First-principles data

* CaF2 (Fm-3m), Zn migration by the vacancy mechanism, path: the lowest for long-range travel, on Ca's site, paired with a vacancy of Ca, charge -2: r²SCAN (remark: a rival form or path lies close; it may have changed its form; not checked against measurements) minimum hopping barrier among orientations at ε_biaxial = -2% in the (001) plane 1.779 eV